Q: What does hybrid DFT (HSE06) give for a (100) slab of tetragonal CoTi2 (I4/mcm) (d_slab = 5.8 Å)?
A: The E_vac − E_F is 2.9 eV.

Task: estimate the MGGAC result for the neutral V_Sb defect in rhombohedral Nb2CSb (R-3m) (simulation box of 28 atoms).
Answer: mean density of states in a window of roughly ±0.4 eV centred on E_F 0.633 states/eV per atom

Q: What does rev-vdW-DF2 give for a (110) slab of tetragonal AlMoTi2 (P4/mmm) (d_slab = 13.7 Å) (remark: doubtful: it includes the strain energy of another functional's geometry)?
A: The surface energy σ is 2.3 J m⁻².

Task: estimate the TM result for a (100) slab of tetragonal ZrNi2Ge2 (P4/nmm) (d_slab = 5.7 Å) (remark: doubtful: it includes the strain energy of another functional's geometry).
Answer: surface energy σ 2.0 J m⁻²

Task: estimate the hybrid DFT (HSE06) result for rhombohedral Nb3TiC3 (R3m).
Answer: mean density of states in a window of roughly ±0.4 eV centred on E_F 0.403 states/eV per atom

Task: estimate the DFT (LDA) result for the neutral V_C defect in trigonal Sc3C2 (P-3m1) (simulation box of 35 atoms).
Answer: mean density of states in a window of roughly ±0.4 eV centred on E_F 0.535 states/eV per atom

Q: What does DFT (r2SCAN) give for Mg substituting for Si (site 2 of 2) in SiO2 (P212121) (1 in 16)?
A: The unit-cell edge length a is 6.985 Å, the unit-cell edge length b is 7.077 Å, the unit cell dimension c is 7.281 Å, the mean distance between the dopant and its 4 nearest neighbours is 1.904 Å and the lattice volume change on a per-atom basis is 4.565 %.

Task: estimate the N12 result for the Re_Zn defect in LiNbO3-type TiZnO3 (R3c) (sublattice concentration 1/8) (remark: doubtful: it includes the strain energy of another functional's geometry).
Answer: substitutional energy 3.0 eV

Q: What does hybrid DFT (HSE06) give for the In_Cd defect in rhombohedral ordered Cd0.4Zn0.6O (R-3m) (sublattice concentration 1/8) (remark: doubtful: it includes the strain energy of another functional's geometry)?
A: The substitutional energy is -0.1 eV.

Q: What does r2SCAN+D3(BJ) give for hexagonal SnSSe (P63mc)?
A: The unit-cell edge length a is 3.745 Å and the unit cell dimension c is 12.14 Å.

Q: What does LDA+U give for the neutral Zr_i defect in triclinic Zr2CuNaF11 (P-1) (simulation box of 30 atoms)?
A: The M_tot per cell is 0.000 Bohr magnetons and the maximum spin magnetic moment on a single atom is 0.000 Bohr magnetons.

Task: estimate the DFT (PBEsol) result for monoclinic Sn4Pd (C2/m).
Answer: mean density of states in a window of roughly ±0.4 eV centred on E_F 0.449 states/eV per atom

Q: What does hybrid DFT (HSE06) give for a neutral Na-on-K antisite in KNa2PO3S (Cm) (32-atom cell, from the pure elements) (remark: doubtful: it includes the strain energy of another functional's geometry)?
A: The defect formation energy is 0.4 eV.

Q: What does DFT (r2SCAN) give for the neutral In_i defect in monoclinic InZr2S4 (P2/m) (simulation box of 28 atoms)?
A: The maximum displacement of a host atom from its unrelaxed position is 0.097 Å.

Task: estimate the rVV10 result for trigonal HfAg2Cl6 (P-31m).
Answer: Voigt–Reuss–Hill shear modulus 5.50 GPa, Young's modulus E in the Hill approximation 15.11 GPa, stiffness matrix element C11 39.06 GPa, stiffness matrix element C12 23.47 GPa and stiffness matrix element C13 9.29 GPa

Task: estimate the hybrid DFT (HSE06) result for rhombohedral Pt3Mg2Si (R-3m).
Answer: mean density of states in a window of roughly ±0.4 eV centred on E_F 0.192 states/eV per atom